We ran r²SCAN+rVV10 on rhombohedral SrReCl6 in R-3 and found that its hole mass (in the ab plane) is 5.0 m_e and its hole mass (along c) is 4.0 m_e. We ran DFT (r2SCAN) on monoclinic Na2YIO6 in P2_1/c and found that its hole mass (at 25° from the normal to the bc plane) is 6.1 m_e, its hole mass (along b) is 9.0 m_e and its hole mass (at 5° from [10−1]) is 23 m_e. We ran DFT (r2SCAN) on monoclinic InRuO4 in P2/c and found that its hole mass (at 5° from the normal to the bc plane) is 1.9 m_e, its hole mass (at 5° from c) is 3.5 m_e and its hole mass (along b) is 17 m_e. When orthorhombic As2SO6 in P2_12_12 is calculated with r²SCAN+rVV10, the hole mass (along c) is 1.2 m_e, the hole mass (along a) is 2.0 m_e and the hole mass (along b) is 3.0 m_e. When tetragonal Ga4SnSb2Se in I-42m is calculated with r²SCAN+rVV10, the hole mass (in the ab plane) is 0.40 m_e and the hole mass (along c) is 0.24 m_e. When tetragonal TbSF in P4/nmm is calculated with DFT (r2SCAN), the hole mass (in the ab plane) is 0.45 m_e and the hole mass (along c) is 7.6 m_e. We ran DFT (r2SCAN) on FrPt(SO4)2 in P-1 and found that its hole mass (at 4° from a) is 2.1 m_e and its hole mass (at 11° from the normal to the ac plane) is 22 m_e. We ran r²SCAN+rVV10 on tetragonal KLi2I3 in P-4m2 and found that its hole mass (in the ab plane) is 0.91 m_e. We ran r²SCAN+rVV10 on tetragonal Cs2IrO2Cl4 in I4/mmm and found that its hole mass (in the ab plane) is 20 m_e and its hole mass (along c) is 36 m_e. When C10H11BrO2 in P21 is calculated with r²SCAN+rVV10, the hole mass (at 2° from c) is 1.2 m_e, the hole mass (at 2° from the normal to the bc plane) is 3.5 m_e and the hole mass (along b) is 5.9 m_e. When orthorhombic Ca5Ga6O14 in Cmc2_1 is calculated with DFT (r2SCAN), the hole mass (along a) is 3.5 m_e, the hole mass (along b) is 4.2 m_e and the hole mass (along c) is 9.0 m_e. We ran r²SCAN+U on monoclinic Co2O(CO3)2 in C2 and found that its hole mass (along a) is 4.1 m_e and its hole mass (along b) is 9.2 m_e. When orthorhombic Ce2(CN2)NCl in Cmmm is calculated with DFT (r2SCAN), the hole mass (along b) is 24 m_e and the hole mass (along c) is 31 m_e. We ran r²SCAN+rVV10 on AgAs2Br in P3m1 and found that its hole mass (in the ab plane) is 0.88 m_e and its hole mass (along c) is 0.29 m_e. When tetragonal Fr3Ge2Cl7 in I4/mmm is calculated with r²SCAN+rVV10, the hole mass (in the ab plane) is 0.14 m_e. We ran r²SCAN+U on orthorhombic Mn2InO5 in Pbam and found that its hole mass (along a) is 1.8 m_e, its hole mass (along b) is 2.6 m_e and its hole mass (along c) is 6.0 m_e. We ran DFT (r2SCAN) on monoclinic NaNb3Te4O16 in P2_1/m and found that its hole mass (along a) is 1.8 m_e, its hole mass (along b) is 5.1 m_e and its hole mass (normal to the ab plane) is 7.4 m_e. When tetragonal TiTa2O6 in P4_2/mnm is calculated with r²SCAN+U, the hole mass (in the ab plane) is 7.3 m_e and the hole mass (along c) is 10 m_e. We ran DFT (r2SCAN) on monoclinic ZnSc2(SeO3)4 in Pc and found that its hole mass (at 3° from c) is 12 m_e, its hole mass (along b) is 28 m_e and its hole mass (at 3° from the normal to the bc plane) is 45 m_e. We ran DFT (r2SCAN) on Ti3SnO8 in P2 and found that its hole mass (at 2° from a) is 2.0 m_e, its hole mass (along b) is 4.5 m_e and its hole mass (at 2° from the normal to the ab plane) is 5.7 m_e. We ran r²SCAN+rVV10 on Rb2Ba3Br8 in C2/m and found that its hole mass (at 7° from a) is 4.6 m_e, its hole mass (along b) is 12 m_e and its hole mass (at 7° from the normal to the ab plane) is 35 m_e. When monoclinic CaNbF6 in C2/m is calculated with DFT (r2SCAN), the hole mass (along b) is 18 m_e and the hole mass (at 21° from the normal to the ab plane) is 18 m_e. When monoclinic Ba2SrRe2N6 in C2/m is calculated with DFT (r2SCAN), the hole mass (along b) is 1.1 m_e, the hole mass (along a) is 7.6 m_e and the hole mass (normal to the ab plane) is 18 m_e. We ran DFT (r2SCAN) on orthorhombic barium americate in Imma and found that its hole mass (along c) is 2.2 m_e, its hole mass (along a) is 3.3 m_e and its hole mass (along b) is 33 m_e.